Computed values

Task: estimate the r2SCAN meta-GGA result for a Zn atom (bonded to 4 O; to 3 O without the defect; 3.88 Å from the defect) at an O vacancy holding one H (charge +1; as H on metal; the missing O was bonded to 4 Zn; nearest metals Zn at 2.0 Å, Zn at 2.0 Å, Zn at 2.0 Å, Zn at 3.0 Å and Zn at 3.4 Å) in a-In–Ga–Zn–O with cation ratio In:Ga:Zn = 1:1:4 (remark: such values missed their lab check; a learned potential made the glass).
Answer: ⁶⁷Zn NMR quadrupolar coupling parameter C_Q 34.0 MHz and electric field gradient asymmetry parameter 0.86

Task: estimate the r2SCAN meta-GGA result for a Zn atom (bonded to 4 O; 3.97 Å from the defect) at interstitial H (charge -1; as H on metal; nearest metals In at 1.9 Å, In at 2.0 Å, In at 2.7 Å, Zn at 2.9 Å and In at 3.2 Å) in amorphous In-Ga-Zn oxide (In:Ga:Zn = 3:1:1) (remark: such values missed their lab check; a learned potential made the glass; usually not the lowest form at this charge; includes a lasting rearrangement of the glass).
Answer: ⁶⁷Zn NMR quadrupolar coupling parameter C_Q 18.2 MHz and electric field gradient asymmetry parameter 0.51

Task: estimate the r2SCAN meta-GGA result for a Zn atom (neighbours O at 1.97, 1.97, 1.97 and 1.99 Å; nearest metal Ga at 2.95 Å; 2.4 Å from the defect) at interstitial H (charge +1; as a hydroxyl; nearest metals Ga at 2.3 Å, Zn at 2.4 Å, Zn at 2.6 Å, In at 2.8 Å and In at 2.8 Å) in a-InGaZnO4 (remark: such values missed their lab check; a learned potential made the glass; includes a lasting rearrangement of the glass).
Answer: ⁶⁷Zn NMR quadrupolar coupling parameter C_Q 43.0 MHz and electric field gradient asymmetry parameter 0.13

Q: What does HSE06 on r2SCAN geometries give for a Zn atom (bonded to 3 O and 1 H; to 4 O without the defect; 1.71 Å from the defect) at an O vacancy holding one H (charge +1; as H on metal; the missing O was bonded to 2 Ga and 2 Zn; nearest metals Zn at 1.8 Å, Zn at 2.0 Å, Ga at 2.5 Å, Zn at 3.0 Å and Ga at 3.0 Å) in amorphous Ga-Zn oxide (Ga:Zn = 1:1) (remark: such values missed their lab check; a learned potential made the glass)?
A: The ⁶⁷Zn NMR quadrupolar coupling parameter C_Q is -13.8 MHz.